HSE06 predicts that the (Va_{Mg}–B_{Mg}) defect complex in magnesium monoxide in No. 225 (charge 0, spin 1/2, about Cs symmetry, nucleus: O with 5 Mg at 2.02 to 2.07 Å, 3.06 Å from the atom with the most spin, mean of 2 alike) (remark: HSE06, which gave the structure, may spread the hole too far) has a net p-electron spin within the atom's projector augmented-wave sphere of 0.035 electrons.

PBEsol on HSE06 geometries predicts that Cr on Si's site in 3C-SiC in F-43m (3C polytype, charge +1, spin 1/2, about D2d symmetry) has a total spin population on the C atoms of -0.16 electrons, a total spin population on the Cr atoms of 1.08 electrons and a total spin population on the Si atoms of 0.08 electrons.

B2GP-PLYP-D3(BJ)//ωB97X-D3(BJ) predicts that the gas-phase dissociative ionization e⁻ + Ti(MeCp)H3 → TiH3⁺ (rearranged) + MeCp + 2 e⁻ (remark: not checked against measurements) has a 0 K thermochemical threshold energy of 11.18 eV.

optB88-vdW//rev-vdW-DF2 gives SiH3Cl* ⟶ SiH3* + Cl* on a 7.6 nm⁻² Si-precovered, Si-terminated IrSi(011) surface (b < a < c) (1.57 nm² of surface per periodic cell) (remark: the same calculation in rev-vdW-DF2 missed its lab check on clean surfaces' barriers; the surface itself rearranges) an E_a of the reverse step, with the products adsorbed apart as the reference of 1.51 eV.

r2SCAN gives Ag at the Σ3 (111)[1-10] symmetric tilt grain boundary in bcc W (1.44 solute atoms per nm²) (remark: this method missed its lab check) a solute segregation energy from its most stable site in bulk W to the most favourable segregation site (negative for exothermic segregation) of -1.44 eV.

PBEsol gives (La, Sb) co-doped anatase TiO2 (1 La_Ti + 1 Sb_Ti in 16 f.u.) (lowest-energy configuration found, zero stress, space group P1, axes of the ideal anatase cell with a ≤ b) (remark: not checked against measurements; functionals give different space groups; includes local shifts around the defects) an average polar shift of Ti in the a direction of 0.022 Å, a polar displacement parallel to b averaged over titanium sites of 0.006 Å and an average c-axis polar displacement of titanium atoms of 0.037 Å.

LAK on r²SCAN geometries gives an O atom (bonded to 3 In and 1 Ga; 2.95 Å from the defect) at an O vacancy holding one H (charge +1; as H on metal; the missing O was bonded to 1 In and 2 Ga; nearest metals Ga at 1.9 Å, In at 2.3 Å, Ga at 2.5 Å, Ga at 2.8 Å and Ga at 3.5 Å) in amorphous indium-gallium oxide (1:2 In:Ga) (remark: such values missed their lab check; a learned potential made the glass) a ¹⁷O NMR quadrupolar coupling parameter C_Q of -1.45 MHz.

rev-vdW-DF2 predicts that a supported Fe4 cluster on low-cristobalite SiO2(101) covered with OSiMe3 at 2.4 groups/nm² and OH at 2.4 groups/nm² (lowest total energy among the structures sampled, no cluster-surface reaction) (remark: the same calculation in r2SCAN+rVV10 missed its lab check; may include a change of the surface itself; an atom lies within the surface; a lower flat form between the capping groups may have been missed; rests on an intact structure that is metastable against reacting with the surface; a cluster changed between flat and heaped in this method; the flat form isn't level) has an energy per atom to break the cluster up completely into isolated adatoms on the surface of 1.92 eV, a single-atom removal energy, referenced to an isolated adatom on the surface of 3.11 eV, a formation energy per metal atom (reference: bulk metal) of 2.55 eV, an E_bind per atom, free-atom reference (positive = stable) of 2.49 eV and an energy to split into supported clusters of 2 and 2 atoms of 3.12 eV.